DFT results

crystal & space group & case & method & remark & result \\
\hline
Be2ThN2 & P-3m1 & (11-22) surface & r²SCAN & - & WF 2.68 eV \\
RbHS & Pnma, orthorhombic & - & r²SCAN & - & volume per atom 26.5 Å3/atom \\
CuInSe2, doped with 10^18 cm⁻³ Zn, grown at 950 °C with anion share 0.8 and copper share 0.8 & - & - & VASP (PBEsol) & a lower limit & log10 of the solubility limit in cm⁻³ 21.50 \\
H–Si–Si(O)(O)–OH surface dimer & - & - & VASP (PBE, half hole) & - & O 1s XPS peak shift 0.84 eV; Si 2p XPS shift of the left-hand atom 0.46 eV; Si 2p XPS shift of the right-hand atom 2.96 eV \\
LiTlO2 & R-3m, rhombohedral & - & DD-r²SCANH with spin-orbit coupling & - & DD-r2SCANH minimum direct gap minus fundamental gap 0.13 eV \\
RbSrCl3 & Pm-3m, cubic & - & HSE & - & computed direct band gap 6.17 eV \\
Ni4SnGe3 & P21/m, monoclinic & - & r²SCAN & - & volume per atom 14.3 Å3/atom \\
EuOs2Si2 & I4/mmm, tetragonal & - & r²SCAN & - & mass density 11.23 g/cc; decomposition energy ΔEd (compound minus competing phases) -105 meV per atom; crystal binding energy relative to isolated atoms 6.19 eV atom⁻¹; density of states at the Fermi energy 0.78 per eV per atom \\